Computed values

Calculations on monoclinic TiSiN₂O (space group Cc) with DFT (PBEsol) yield a calculated band gap Eg of 2.51 eV.
Calculations on trigonal NbWSe₂Te₂ (space group P3m1) with optB88-vdW yield a density of states N(E) averaged over approximately EF ± 0.4 eV of 0.456 states/eV per atom.
Calculations on a sheet of NbSe2 (space group P63/mmc) (4 layers) with PBE+D3(BJ) yield a ⟨dNN⟩ of 2.591 Å, a geometric thickness (center to center of the outermost atoms) of 21.73 Å and a mean interlayer distance of 6.115 Å.
With r2SCAN meta-GGA, we obtain for cubic BaMoO₃ a lattice parameter a of 4.042 Å. Measurements on BaMoO3 (Pm-3m) find a = 4.04 Å (cubic perovskite).
Calculations on CuAl7 (space group Pmmm) with DFT (PBEsol) yield a lattice parameter a of 2.816 Å, a b of 3.891 Å and a c of 11.30 Å.
With PW91, we obtain for a neutral H interstitial defect in hexagonal MoAl₅ intermetallic (space group P6₃22) (36-atom cell, Al-rich) (remark: doubtful: it includes the strain energy of another functional's geometry) a formation energy E_f of 0.54 eV.
Calculations on the monoclinic HfTiGe₂Si₂(100) surface (space group C2) (8.7 Å film) with DFT (PBEsol) yield a ⟨dNN⟩ of 2.567 Å, a separation of the film's two opposite outermost atomic planes of 6.714 Å and a separation of the closest pair of atoms of 2.426 Å.
With DFT-LDA, we obtain for Zn replacing Ga (site 2 of 2) in monoclinic gallium aluminum arsenide (GaAlAs₂) (space group Cm) (1 in 9) (remark: doubtful: it includes the strain energy of another functional's geometry) a substitutional energy of 0.90 eV.